Simulation summary

When tin-site cobalt in rutile tin dioxide in P4_2/mnm (net spin 3 μB at charge 0 and 4 μB at charge -1, in a metastable form at charge 0) is calculated with DD-r²SCAN (remark: such barriers missed their lab check, and real ones can be far lower), the classical thermal barrier for electron capture from the 1D configuration-coordinate model, starting charge state 0 is 0.84 eV, the activation barrier for capture of an electron at charge 0, Marcus model is 1.51 eV and the activation barrier for capture of a hole at charge -1, Marcus model is 0.01 eV.
We ran HISS on the complex formed by hafnium-site aluminum and hafnium-site aluminum in baddeleyite-type hafnium oxide (net spin 1 μB at charge +1 and 0 μB at charge 0) (remark: the same atoms are lower as another defect; such barriers missed their lab check, and real ones can be far lower) and found that its classical thermal barrier for electron capture from the 1D configuration-coordinate model, starting charge state +1 is 2.20 eV and its activation barrier for capture of an electron at charge +1, Marcus model is 2.03 eV.
We ran DD-r²SCAN on indium-site zinc in bixbyite indium oxide in Ia-3 (on the In site with 6 O neighbours at a mean 2.19 Å, net spin 2 μB at charge +1 and 1 μB at charge 0) (remark: the same atoms are lower as another defect; from an extrapolated curve; such barriers missed their lab check, and real ones can be far lower) and found that its classical thermal barrier for electron capture from the 1D configuration-coordinate model, starting charge state +1 is 0.29 eV.
We ran r2SCAN meta-GGA on W on Hf's site next to interstitial H in HfZrO4 in Pc (net spin 1 μB at charge +2 and 2 μB at charge +1, in a metastable form at charge +2) (remark: the pair isn't bound at some charges; such barriers missed their lab check, and real ones can be far lower) and found that its classical thermal barrier for electron capture from the 1D configuration-coordinate model, starting charge state +2 is 0.56 eV and its activation barrier for capture of an electron at charge +2, Marcus model is 0.49 eV.
When S on O's site next to a vacancy of Ga in β-Ga2O3 in C2/m (on the Ga site with 4 O neighbours at a mean 1.84 Å and the O site with 3 Ga neighbours at a mean 1.87 Å, net spin 0 μB at charge +3 and 1 μB at charge +2) is calculated with r2SCAN meta-GGA (remark: it has rearranged away from the named sites; the same atoms are lower as another defect; one charge is never the lowest (negative U); one vibration describes it poorly; from an extrapolated curve; such barriers missed their lab check, and real ones can be far lower), the classical thermal barrier for electron capture from the 1D configuration-coordinate model, starting charge state +3 is 0.16 eV and the activation barrier for capture of an electron at charge +3, Marcus model is 0.15 eV.
We ran HSE06 hybrid DFT on the complex formed by indium-site tin and zinc-site lithium in IGZO (InGaZnO4) in P2/m (with its cations ordered, on the In site with 6 O neighbours at a mean 2.19 Å, net spin 1 μB at charge +1 and 0 μB at charge 0, in a metastable form at charge +1) (remark: the pair isn't bound at some charges; the carrier changes its orbital on the way; such barriers missed their lab check, and real ones can be far lower) and found that its classical thermal barrier for electron capture from the 1D configuration-coordinate model, starting charge state +1 is 0.48 eV.
We ran DD-r²SCAN on silicon-site zinc in zinc-blende SiGe (an ordered alloy, net spin 1 μB at charge -1 and 0 μB at charge -2) (remark: from an extrapolated curve; such barriers missed their lab check, and real ones can be far lower) and found that its classical hole-capture energy barrier from the crossing of the configuration-coordinate curves, initial charge -2 is 1.31 eV.
We ran r2SCAN meta-GGA on zirconium-site platinum in monoclinic zirconia (net spin 1 μB at charge -1 and 0 μB at charge -2, in a metastable form at charge -1) (remark: one charge is never the lowest (negative U); the carrier changes its orbital on the way; such barriers missed their lab check, and real ones can be far lower) and found that its classical thermal barrier for electron capture from the 1D configuration-coordinate model, starting charge state -1 is 0.62 eV and its activation barrier for capture of an electron at charge -1, Marcus model is 0.67 eV.
When Sn on Al's site in α-Al2O3 in R-3c (net spin 0 μB at charge +1 and 1 μB at charge 0) is calculated with r2SCAN meta-GGA (remark: one charge is never the lowest (negative U); from an extrapolated curve; such barriers missed their lab check, and real ones can be far lower), the classical thermal barrier for electron capture from the 1D configuration-coordinate model, starting charge state +1 is 0.02 eV.
We ran r2SCAN meta-GGA on the complex formed by selenium at a substitutional site and sulfur at a substitutional site in diamond cubic silicon in Fd-3m (net spin 1 μB at charge +1 and 0 μB at charge 0) (remark: depends on the cell's size; from an extrapolated curve; such barriers missed their lab check, and real ones can be far lower) and found that its classical thermal barrier for electron capture from the 1D configuration-coordinate model, starting charge state +1 is 0.26 eV.
When oxygen-site nitrogen in zircon-type hafnium silicate (net spin 0 μB at charge +5 and 1 μB at charge +4, in a metastable form at charge +4) is calculated with HISS (remark: it has rearranged away from the named sites; the same atoms are lower as another defect; an unsure charge correction; one vibration describes it poorly; such barriers missed their lab check, and real ones can be far lower), the classical hole-capture energy barrier from the crossing of the configuration-coordinate curves, initial charge +4 is 1.11 eV.
When Si on As's site next to a vacancy of Ga in zinc-blende GaAs in F-43m (net spin 1 μB at charge -1 and 0 μB at charge -2) is calculated with DD-r²SCAN (remark: one charge is never the lowest (negative U); such barriers missed their lab check, and real ones can be far lower), the classical thermal barrier for electron capture from the 1D configuration-coordinate model, starting charge state -1 is 0.85 eV, the activation barrier for capture of an electron at charge -1, Marcus model is 1.50 eV and the activation barrier for capture of a hole at charge -2, Marcus model is 0.32 eV.
When the complex formed by a hydrogen interstitial and silicon-site zirconium in α-quartz silica in P3_221 (net spin 1 μB at charge 0 and 0 μB at charge -1, in a metastable form at charge -1) is calculated with HISS (remark: one charge is never the lowest (negative U); one vibration describes it poorly; such barriers missed their lab check, and real ones can be far lower), the classical thermal barrier for electron capture from the 1D configuration-coordinate model, starting charge state 0 is 0.13 eV, the activation barrier for capture of an electron at charge 0, Marcus model is 0.02 eV and the activation barrier for capture of a hole at charge -1, Marcus model is 0.81 eV.
We ran HSE06 hybrid DFT on lanthanum-site germanium in hexagonal lanthanum oxide (net spin 1 μB at charge 0 and 0 μB at charge -1, in a metastable form at charge -1) (remark: one charge is never the lowest (negative U); one vibration describes it poorly; such barriers missed their lab check, and real ones can be far lower) and found that its classical thermal barrier for electron capture from the 1D configuration-coordinate model, starting charge state 0 is 0.12 eV and its activation barrier for capture of an electron at charge 0, Marcus model is 0.06 eV.
We ran HSE06 hybrid DFT on Hf on Ge's site in alpha-quartz GeO2 in P3121 (net spin 1 μB at charge +1 and 0 μB at charge 0) (remark: such barriers missed their lab check, and real ones can be far lower) and found that its classical thermal barrier for electron capture from the 1D configuration-coordinate model, starting charge state +1 is 2.49 eV.
When Fe on Si's site in 3C-SiC in F-43m (net spin 3 μB at charge +1 and 4 μB at charge 0) is calculated with DD-r²SCAN (remark: from an extrapolated curve; such barriers missed their lab check, and real ones can be far lower), the classical thermal barrier for electron capture from the 1D configuration-coordinate model, starting charge state +1 is 2.00 eV and the classical hole-capture energy barrier from the crossing of the configuration-coordinate curves, initial charge 0 is 0.21 eV.